{"formula": "NbZrHf₂O₈", "sg": "Pmm2, #25", "case": "-1% [100] uniaxial strain", "xc": "PET-OMAD-S (machine-learned potential)", "V/N [Å^3/atom]": 10.7}